| formula | space group | system | method | remark | result |
|---|---|---|---|---|---|
| FeCrSi2 | #4 | ε_[100] = +1.5%, uniaxial | DFT (PBE) | - | electronic density of states near the Fermi level (within about 0.2 eV) 0.765 states/eV per atom; electron spin polarization in an energy window around EF -19.60 %; largest local magnetic moment (spin contribution) 0.696 Bohr magnetons |
| ZrTiN2 | #123 | - | DFT (PBE) | - | electronic density of states near the Fermi level (within about 0.2 eV) 0.424 states/eV per atom; avg. Fermi velocity vF 7.204 10⁵ m/s; total energy with respect to the P-6m2 structure -64.16 meV atom⁻¹ |
| PbSnTe2 | #51 | - | optB88-vdW | doubtful | electronic density of states near the Fermi level (within about 0.2 eV) 0.064 states/eV per atom |
| YSn2Pb | P4/mmm | - | DFT-LDA | - | electronic density of states near the Fermi level (within about 0.2 eV) 0.528 states/eV per atom; polycrystalline shear modulus in the Voigt-Reuss-Hill approximation 18.55 GPa; Young's modulus (Voigt–Reuss–Hill average) 50.90 GPa; c11 76.39 GPa; c12 61.52 GPa; c13 59.81 GPa |
| InAlTe2 | R-3m | - | DFT (PBEsol) | - | electronic density of states near the Fermi level (within about 0.2 eV) 0.188 states/eV per atom; avg. Fermi velocity vF 6.827 10⁵ m/s |
| NbO2 | #141 | [110] axis strained by +1%, remaining dimensions unchanged | r2SCAN meta-GGA | - | electronic density of states near the Fermi level (within about 0.2 eV) 0.248 states/eV per atom; E(ε) − E(0) 1.464 meV atom⁻¹; uniaxial stress σ (positive in tension) 4.319 GPa |
| ReSSe | P63mc | at 4 GPa | r2SCAN meta-GGA | - | electronic density of states near the Fermi level (within about 0.2 eV) 0.680 states/eV per atom |
| PFeO3 | P4mm | at 5 GPa | DFT (PBE) | - | electronic density of states near the Fermi level (within about 0.2 eV) 0.319 states/eV per atom; electron spin polarization in an energy window around EF -19.08 %; largest local magnetic moment (spin contribution) 3.765 Bohr magnetons |
| HfMoC2 | #123 | - | PW91 | - | electronic density of states near the Fermi level (within about 0.2 eV) 0.398 states/eV per atom; avg. Fermi velocity vF 6.631 10⁵ m/s |
| TiNb3Ru4 | #65 | ε_[100] = +2%, uniaxial | DFT (PBEsol) | - | electronic density of states near the Fermi level (within about 0.2 eV) 1.033 states/eV per atom |
| NiSi | Pnma | on the lattice of PdSi | r2SCAN meta-GGA | - | electronic density of states near the Fermi level (within about 0.2 eV) 0.350 states/eV per atom |
| HfZrSe3Te | P3m1 | +0.5% biaxial strain in the (0001) plane | rev-vdW-DF2 | - | electronic density of states near the Fermi level (within about 0.2 eV) 0.197 states/eV per atom |